Calculations on Pt4MgGa5 (Cm) with MS-B86bl yield a N(E) within ~0.2 eV of EF of 0.254 states/eV per atom.
With WC, we obtain for tetragonal Pt6AgAu (P4/mmm) ((001)-plane biaxial strain: -3%) a N(E) within ~0.2 eV of EF of 0.984 states/eV per atom.
With DFT (r2SCAN), we obtain for Zr2Ti2C3N (R-3m) a N(E) within ~0.2 eV of EF of 0.224 states/eV per atom.
Calculations on orthorhombic La4CoBiSb (Amm2) (+1.5% axial strain in the [100] direction) with DFT (PBEsol) yield a N(E) within ~0.2 eV of EF of 0.749 states/eV per atom, an energy relative to the unstrained structure of 2.029 meV/atom and a uniaxial tensile stress (negative in compression) of 1.410 GPa.
With rMS-RPBEl, we obtain for Au2InSb (P4/mmm) a N(E) within ~0.2 eV of EF of 0.376 states/eV per atom and a mean carrier speed at the Fermi energy of 10.76 10⁵ m/s.
With DFT (LDA), we obtain for tetragonal Pb5Bi2O2 (P4/mmm) (in the Ba5Bi2O2 lattice) (remark: doubtful) a N(E) within ~0.2 eV of EF of 0.170 states/eV per atom.
Calculations on orthorhombic Nb3C4 (Immm) with rMS-RPBEl yield a N(E) within ~0.2 eV of EF of 0.437 states/eV per atom.
With DFT (PBEsol), we obtain for rhombohedral MgLa2CrO6 (R-3) a N(E) within ~0.2 eV of EF of 0.524 states/eV per atom, a spin polarization around the Fermi energy of 100 % and a largest atomic spin magnetic moment of 1.862 μB.
Calculations on tetragonal CrCu2 (I4/mmm) with SG4 (remark: not the ground state; doubtful) yield a N(E) within ~0.2 eV of EF of 0.830 states/eV per atom, a mean carrier speed at the Fermi energy of 3.455 10⁵ m/s, a Voigt–Reuss–Hill shear modulus of 58.72 GPa, a VRH Young's modulus of 160.4 GPa, a c11 of 378.7 GPa and a c12 of 76.11 GPa.
With DFT (PBEsol), we obtain for rhombohedral Ag2Cu3 (R-3m) (in the Rh2Cu3 lattice) a N(E) within ~0.2 eV of EF of 0.275 states/eV per atom, a Voigt–Reuss–Hill shear modulus of 61.91 GPa, a VRH Young's modulus of 170.4 GPa, a c11 of 346.9 GPa, a c12 of 192.3 GPa and a c13 of 160.7 GPa.
Calculations on rhombohedral IrCo2Ni2Al5 (R3m) with DFT (LDA) yield a N(E) within ~0.2 eV of EF of 0.688 states/eV per atom, a spin polarization around the Fermi energy of -5.24 % and a largest atomic spin magnetic moment of 0.166 μB.
With DFT (r2SCAN), we obtain for tetragonal Nb4Al3 (I4/mmm) ((001)-plane biaxial strain: +1.5%) a N(E) within ~0.2 eV of EF of 0.857 states/eV per atom, an energy relative to the unstrained structure of 6.000 meV/atom and a ⟨σ∥⟩ (tension positive) of 3.884 GPa.
Calculations on rhombohedral Pd2NiSn4 (R-3m) with DFT (r2SCAN) yield a N(E) within ~0.2 eV of EF of 0.351 states/eV per atom.
With optB88-vdW+SOC, we obtain for Ir5CoAl4 (P4/mmm) a N(E) within ~0.2 eV of EF of 0.500 states/eV per atom, a largest atomic spin magnetic moment of 1.875 μB and a highest atom-resolved orbital moment mL in absolute value of 0.047 μB.
Calculations on monoclinic Sr2FeNbO6 (C2/m) (under uniaxial strain of +2.4% in the [010] direction, other dimensions fixed) with DFT (PBEsol) (remark: not the ground state) yield a N(E) within ~0.2 eV of EF of 0.129 states/eV per atom, a spin polarization around the Fermi energy of 9.38 %, a largest atomic spin magnetic moment of 3.863 μB, an energy relative to the unstrained structure of 5.377 meV/atom and a uniaxial tensile stress (negative in compression) of 5.923 GPa.
Calculations on orthorhombic LaZn2 (Imma) with DFT (PBEsol) yield a N(E) within ~0.2 eV of EF of 0.802 states/eV per atom.